Calculated properties

According to HSE06, the Sc interstitial in elemental silicon (charge +1, spin 1, about C3v symmetry, nucleus: Si with 4 Si at 2.34 to 2.45 Å and 1 Sc at 2.82 Å, 2.82 Å from the atom with the most spin, mean of 3 alike) (remark: the ground state is unsure; the isotropic part lacks core polarization) has a principal ²⁹Si hyperfine value (smallest in size) of 1.94 MHz, a principal ²⁹Si hyperfine value (middle in size) of 3.01 MHz and a principal ²⁹Si hyperfine value (largest in size) of -11.7 MHz.